Calculated properties

[GW (G0W0@PBE)] monoclinic AlGaSe3 (space group Cc): calculated band gap = 2.34 eV
[LAK] MgInNb6 (space group Pm-3), 1 + 1 superlattice (remark: doubtful: the average over energy may be far from the value at the Fermi level itself, and can even change the other way): density of states within about 0.4 eV of the Fermi level = 1.215 states/eV per atom
[r2SCAN meta-GGA] monoclinic ordered Mo0.5W0.5O3 (space group P21/m), 2 + 2 superlattice (remark: doubtful): hole mass (harmonic mean over directions) = 1.597 m_e
[GGA-PBEsol] tetragonal BiCa2 (space group I4/mmm): formation energy = -0.80 eV/atom
[GGA-PBEsol] orthorhombic Al3PSbAs (space group Pmm2), 1 + 1 superlattice: bulk modulus = 69 GPa
[PBEsol+D3(BJ)] tetragonal ordered Al0.5Ga0.5P (space group P-4m2), 4 + 4 superlattice: electron effective mass = 0.36 m_e
[vdW-DF2] orthorhombic ordered Hf0.5Ti0.5Si (space group Cmmm) (remark: doubtful: it relaxed to a cell whose proportions differ from the given one's by over 8%): formation energy = -0.21 eV/atom
[PET-OMat-S (machine-learned potential)] monoclinic PbGePAs (space group Cm): volume = 23.1 Å³/atom